DFT-PBEsol predicts that orthorhombic CoPt3Ni3 (010) in No. 44 (film thickness 7.2 Å) has a N(E) within ~0.2 eV of EF of 1.423 states/eV per atom, a spin polarization near the Fermi level of -59.14 % and a maximum local spin moment of 1.987 Bohr magnetons.
TPSS predicts that rhombohedral SrB2MnO6 in No. 148 has a maximum local spin moment of 2.708 Bohr magnetons.